DFT results

1. PdAu2Sn4 intermetallic in #166, +1% uniaxial strain parallel to [0001]: GGA-PBEsol atomic volume 22.6 Å³ per atom
2. Co6ZnGaPb4 intermetallic in #191: GAM (remark: doubtful) atomic volume 19.0 Å³ per atom
3. CsTlCu2Cl4 in I222: PET-OMAD-S (machine-learned potential) shear modulus (VRH average) 2.66 GPa, polycrystalline Young's modulus (Hill) 7.34 GPa, Poisson's ratio from the Hill-averaged bulk and shear moduli 0.380, polycrystalline longitudinal sound velocity 1.795 km/s, polycrystalline transverse sound velocity 0.789 km/s, Debye temperature Θ_D from the average sound velocity 85.90 K
4. AlIn4PAs4 in #44: GGA-PBEsol (remark: without LO-TO splitting) highest-frequency Γ mode without LO–TO splitting 372 cm^-1
5. LaVO4 in I41/a, at 1.5 GPa: PBEsol+SOC (remark: doubtful: it includes the strain energy of another functional's geometry) ΔH relative to I41/amd 9.610 meV per atom
6. SrScInSnO6 in R3: r²SCAN minimum optical phonon frequency ω_min at the Γ point (imaginary modes negative) 121.5 cm^-1, mean high-frequency relative permittivity 4.046, n_∞ (orientational average) 2.011, refractive index difference n_e − n_o -0.067
7. InNaGeO4 in #82: GW (G0W0@r2SCAN) calculated E_gap 5.03 eV
8. potassium lithium telluride (KLiTe) in #129: optB88-vdW average electron effective mass 0.25 m_0
9. CaBaSbBr in #166: GGA-PBEsol calculated lowest direct bandgap 2.000 eV
10. magnesium mercury germanide (Mg2HgGe) in #225: PET-MAD-S 1.6 (machine-learned potential) atomic volume 19.6 Å³ per atom
11. TiNbAu intermetallic in #129, +1.6% uniaxial strain parallel to [100]: r²SCAN atomic volume 17.3 Å³ per atom
12. Zr3Nb2WN6 in P3m1: HSE calculated E_gap 0.00 eV
13. In2Ga in C2/m, on the lattice of In2Sn: GGA-PBEsol (remark: without LO-TO splitting) highest-frequency Γ mode without LO–TO splitting 98 cm^-1
14. Ta2MoAu intermetallic in #225: MACE-MPA-0 (machine-learned potential) (remark: without LO-TO splitting) highest-frequency Γ mode without LO–TO splitting 180 cm^-1
15. chalcopyrite InCuTe2, (110) in-plane biaxial strain of -0.5%: GGA-PBEsol (remark: without LO-TO splitting) highest-frequency Γ mode without LO–TO splitting 183 cm^-1
16. tetragonal SiS2 in I-42d: TASK calculated E_gap 4.11 eV
17. BaPbC4N4S4 in C2: HSE E_f -0.19 eV atom⁻¹
18. Be2SSe in #115, +1.6% [110] uniaxial strain, lateral dimensions fixed: GLLB-SC calculated lowest direct bandgap 4.330 eV
19. Be2CdHgTe4 in I-4: GLLB-SC reciprocal of the direction-averaged inverse hole effective mass 0.258 m_0
20. zinc molybdenum nitride (ZnMoN2) in #194, (10-10) in-plane biaxial strain of -1.5%: r²SCAN (remark: without LO-TO splitting) highest-frequency Γ mode without LO–TO splitting 758 cm^-1
21. In4Ca2SO7 in #160: HSE calculated E_gap 2.68 eV
22. Sr3CaPt6Zn2 intermetallic in #160: r²SCAN atomic volume 19.5 Å³ per atom
23. TiGeO4 in I-4m2, -2% biaxial strain in the (001) plane: HSE calculated lowest direct bandgap 4.345 eV
24. Ag2TeBr6 in #148, keeping the Ag2TeCl6 lattice: r2SCAN+D3(BJ) (remark: without LO-TO splitting) highest-frequency Γ mode without LO–TO splitting 192 cm^-1